| formula | space group | system | functional | remark | result |
|---|---|---|---|---|---|
| Al3NP2 | Imm2 | at 5 GPa | r2SCAN | - | theoretical energy band gap 0.54 eV |
| cubic PtPd$_{6}$Cu | Fm$\bar{3}$m | - | PBEsol | - | E$_{f}$ -0.05 eV atom⁻¹ |
| cubic Ti$_{2}$CoGe | F$\bar{4}$3m | - | SevenNet-0 (machine-learned potential) | - | min. optical phonon freq. at Γ (imag. as negative) 17.31 cm^-1 |
| MgPt2Al | I4/mmm | - | r2SCAN | - | D$_{calc}$ 12.42 g/cm^3; mean nearest-neighbour (NN) spacing 2.700 Å; cell parameter a 4.094 Å; unit-cell parameter c 7.042 Å; ⟨d⟩ from the Al site to its 12 NNs 2.765 Å |
| orthorhombic YScN$_{2}$ | Cmmm | - | HSE06 | - | conduction-band effective mass 0.24 m_0 |
| Zn3Se2Te | Pmm2 | - | PBEsol | without LO-TO splitting | ω$_{max}$(Γ) 227 cm^-1 |
| RhPdNi2Ge2 | P4mm | - | r2SCAN | - | atomic volume 13.2 Å³/atom |
| rhombohedral Sc$_{2}$GaAl$_{2}$N$_{5}$ | R3m | in the unit cell of Sc$_{2}$InAl$_{2}$N$_{5}$ | r2SCAN0 | - | theoretical energy band gap 2.86 eV |
| α′-Ag$_{3}$In | Pm$\bar{3}$m | [111] axis strained uniaxially by +0.5% | HSE06 | doubtful: the k-mesh, or the interpolation on it, may be too coarse | E$_{strain}$ 0.186 meV per atom; stress along the uniaxial loading direction (positive for tension) 0.621 GPa |
| rhombohedral Cd$_{2}$Zn$_{3}$S$_{2}$Se$_{3}$ | R3m | - | r2SCAN | - | orientationally averaged effective hole mass (harmonic average) 0.408 m_0 |
| orthorhombic SrMg$_{3}$S$_{4}$ | Cmmm | - | GLLB-SC | - | theoretical min. direct gap 4.912 eV |
| tetragonal Zr$_{2}$Ge | I4/mcm | - | MACE-MPA-0 (machine-learned potential) | - | min. optical phonon freq. at Γ (imag. as negative) 103.1 cm^-1 |
| monoclinic Cu$_{2}$CdGeS$_{3}$Se | Cm | - | AM05 | doubtful: it includes the strain energy of another functional's geometry | E$_{f}$ -0.35 eV atom⁻¹ |
| CaHfO3 | R3c | - | PBEsol | - | static dielectric constant ε$_{0}$ 21.0 |
| monoclinic HfTaVSi$_{6}$ | P2 | - | PBEsol | - | min. optical phonon freq. at Γ (imag. as negative) 102.0 cm^-1; λ 0.229; electron mean free path at room temperature 14.20 nm |
| hexagonal LiCaAs | P$\bar{6}$m2 | - | WC | - | atomic volume 21.0 Å³/atom |
| hexagonal V$_{2}$NP | P6$_{3}$/mmc | - | optB88-vdW | - | atomic volume 11.1 Å³/atom |
| W2Ta2Si7Ge | I4mm | - | optB88-vdW | - | DOS near E$_{F}$ (about ±0.4 eV) 0.241 states/eV per atom |
| Sr3Ti2SnO9 | P-3m1 | - | SevenNet-l3i5 (machine-learned potential) | - | atomic volume 12.8 Å³/atom |
| rhombohedral YGaCO | R$\bar{3}$m | [1$\bar{1}$00] axis strained uniaxially by -3% | r2SCAN | - | static dielectric constant ε$_{0}$ 18.9 |
| cubic RhPt | Pm$\bar{3}$m | - | r2SCAN | - | DOS near E$_{F}$ (about ±0.2 eV) 1.465 states/eV per atom; mean carrier speed at the Fermi energy 3.873 10⁵ m/s; isotropically averaged Drude plasma energy 8.031 eV; ⟨ρλ⟩ (orientational average) 4.757 10⁻¹⁶ Ω m² |
| tetragonal YNiZnSi$_{2}$ | I$\bar{4}$m2 | - | optB86b-vdW | - | DOS near E$_{F}$ (about ±0.2 eV) 0.232 states/eV per atom |
| monoclinic InAl$_{3}$P$_{2}$Sb$_{2}$ | Cm | sheared by +0.75% between the [010] and [001] axes | SevenNet-0 (machine-learned potential) | - | min. optical phonon freq. at Γ (imag. as negative) 49.60 cm^-1 |
| GaMoO4F | P4/nmm | at 8 GPa | HSE12s | - | min. optical phonon freq. at Γ (imag. as negative) -118.7 cm^-1 |